Calculated properties

Calculations on triclinic As2Te3O11 in P-1, No. 2 with r²SCAN+rVV10 shifted to the HSE06 gap yield a direct absorption edge (α = 1 μm⁻¹) of 4.67 eV, a calculated excess of the optical onset over the energy gap of 0.03 eV, a direct absorption edge (α = 10 μm⁻¹) of 4.99 eV, a 589 nm absorption coefficient due to k-conserving transitions of 0.00 per μm and a photovoltaic efficiency limit of a 0.5 μm film from direct optical transitions of 0.0 %. Calculations on monoclinic CoSnAs in P2_1/c, No. 14 with DFT (r2SCAN) yield an orbital-resolved DOS at EF for Co 3d (eV⁻¹ per Co atom) of 0.58, an orbital-resolved DOS at EF for Sn 5s (eV⁻¹ per Sn atom) of 0.027, an orbital-resolved DOS at EF for Sn 5p (eV⁻¹ per Sn atom) of 0.31, an orbital-resolved DOS at EF for As 4s (eV⁻¹ per As atom) of 0.032 and an orbital-resolved DOS at EF for As 4p (eV⁻¹ per As atom) of 0.33. Calculations on tetragonal MnCu4Au5 in P4/mmm, No. 123 with DFT (r2SCAN) yield an electronic density of states N(EF) with SO coupling of 0.31 per eV per atom. Calculations on monoclinic (H3O)CF3SO3 in P2_1/c, No. 14 with hybrid DFT (HSE06) yield a calculated electronic band gap of 8.6 eV. Calculations on Mn6O7F5 in P1 with r²SCAN+U yield an electron effective mass m* of 1.30 m₀. With DFT (r2SCAN), we obtain for Th2Cd3Pb3 in Pmmm an orbital-resolved DOS at EF for Th 6d (eV⁻¹ per Th atom) of 0.73, an orbital-resolved DOS at EF for Th 5f (eV⁻¹ per Th atom) of 0.45, an orbital-resolved DOS at EF for Cd 4d (eV⁻¹ per Cd atom) of 0.009, an orbital-resolved DOS at EF for Pb 6s (eV⁻¹ per Pb atom) of 0.036 and an orbital-resolved DOS at EF for Pb 6p (eV⁻¹ per Pb atom) of 0.36. Calculations on γ-Au5Zn8 in I-43m with DFT (r2SCAN) yield a L* of 88, a CIELAB red-green coordinate a* of -1, a color parameter b* of 2 and a C*ab of 2. Calculations on tetragonal Sr2Au4Ge3As in P-4m2, No. 115 with DFT (r2SCAN) yield an electronic density of states N(EF) with SO coupling of 0.38 per eV per atom. With DFT (r2SCAN), we obtain for tetragonal RbBa2PtO4 in I4/mmm, No. 139 a hole eff. mass (ab plane) of 5.8 m₀ and a hole mass parallel to the c-axis of 8.1 m₀. With r²SCAN+rVV10, we obtain for trigonal CuPd2Te6 in P-31m, No. 162 a ħω_p of 5.22 eV, an rms Fermi velocity ⟨v_F²⟩^(1/2) of 7.01 ×10⁵ m/s, a ρλ of 13.5 ×10⁻¹⁶ Ω m², a minimum plasma energy ħω_p of 5.20 eV, a maximum plasma energy ħω_p of 5.25 eV and a ρλ product along the best axis of 13.4 ×10⁻¹⁶ Ω m². Calculations on Ba2Rh3AuSn4 in P-4m2 with DFT (r2SCAN) yield an imaginary part of the interband dielectric function at 0.5 eV of 82, an imaginary part of the interband dielectric function at 0.75 eV of 49, an imaginary part of the interband dielectric function at 1 eV of 31, an imaginary part of the interband dielectric function at 1.25 eV of 20, an imaginary part of the interband dielectric function at 1.5 eV of 14 and an imaginary part of the interband dielectric function at 2 eV of 12. With DFT (r2SCAN), we obtain for orthorhombic Sr7Al3N2 in Cmmm, No. 65 a ΔHf of -0.4 eV per atom. With DFT (r2SCAN), we obtain for Ba2Zn4In3Al in P-4m2 a calculated electronic band gap of 0.0 eV. With r²SCAN+rVV10, we obtain for monoclinic ZnC2O4N4H6 in Pc, No. 7 a N 2p orbital occupancy per atom of 3.8, a barycentre of the filled part of the N 2p band referenced to the valence band edge Ev of -5.52 eV, a H 1s orbital occupancy per atom of 0.5 and a barycentre of the filled part of the H 1s band referenced to the valence band edge Ev of -7.44 eV. With r²SCAN+U shifted to the HSE06 gap, we obtain for FePa(PO4)2 in P-1 a direct absorption edge (α = 1 μm⁻¹) of 3.77 eV, a calculated excess of the optical onset over the energy gap of 0.82 eV, a direct absorption edge (α = 10 μm⁻¹) of 3.82 eV, a 589 nm absorption coefficient due to k-conserving transitions of 0.00 per μm and a photovoltaic efficiency limit of a 0.5 μm film from direct optical transitions of 0.8 %. With DFT (r2SCAN), we obtain for BaCrSe2F in P21/m an absolute value of eQV_zz/h at the chromium nucleus of 6.60 MHz, a highest-frequency Cr NQR line of 3.43 MHz, a Vzz at the F nucleus of 7.16 ×10²¹ V/m² and a F quadrupolar asymmetry parameter ηQ of 0.22. Calculations on Sr3Al2P4 in Pnnm with r²SCAN+rVV10 yield a volume per atom of 25 Å3/atom. Calculations on La2Mg17Ru4 in I-42m with DFT (r2SCAN) yield a La 5d orbital occupancy per atom of 2.9, a La 5d-band center vs. EF (occupied states) of -2.33 eV, a La 4f orbital occupancy per atom of 0.4, a La 4f-band center vs. EF (occupied states) of -1.35 eV, a Ru 4d orbital occupancy per atom of 8.0 and a Ru 4d-band center vs. EF (occupied states) of -1.92 eV. With DFT (r2SCAN), we obtain for tetragonal Y5Si3 in I4/mcm, No. 140 a net magnetic moment μ of 0.4 μ_B/atom. With hybrid DFT (HSE06), we obtain for monoclinic Rb2LaScSe4 in P2/m, No. 10 a calculated electronic band gap of 2.5 eV. With r²SCAN+rVV10, we obtain for tetragonal Ba3Hf2Se7 in I4/mmm, No. 139 a band gap pressure coefficient of -33.9 meV/GPa, a calculated band gap volume deformation potential of 1.98 eV, a calculated V(∂Eg^dir/∂V) of 2.50 eV and a bulk modulus −V(∂P/∂V) of 58.5 GPa. Calculations on monoclinic Ca2Mg2Bi3 in C2/m, No. 12 with r²SCAN+rVV10 yield a volume per atom of 30 Å3/atom. With r²SCAN+U, we obtain for monoclinic Li4FeSi2O7 in Cc, No. 9 a volume per atom of 10 Å3/atom. With r²SCAN+rVV10, we obtain for C12H12CdI2N6 in P-1 a mean net atomic charge of Cd from Bader analysis of 1.02 e, a mean net atomic charge of C from Bader analysis of 0.48 e, a mean net atomic charge of N from Bader analysis of -1.13 e, a mean net atomic charge of H from Bader analysis of 0.09 e and a mean net atomic charge of I from Bader analysis of -0.53 e.